First-principles data

| Compound | Space group | Case | Functional | Result |
|---|---|---|---|---|
| tetragonal TiAu₄ | I4/m | - | HISS | volume per atom 16.8 Å3/atom |
| rhombohedral ordered Mg₀.₅Zn₀.₅S₀.₅Se₀.₅ | R3m | -2% (10-10) biaxial strain | CHGNet 0.3.0+D3(BJ) (machine-learned potential) | strain energy 2.445 meV per atom; mean in-plane stress (negative in compression) -0.776 GPa |
| monoclinic NaLiCoS₂ | Cm | - | LDA | largest on-site spin moment 1.877 μB |
| C14H24N2NiO15P4 | C2/c | -1% biaxial strain in the (001) plane | rVV10 | largest on-site spin moment 1.593 μB |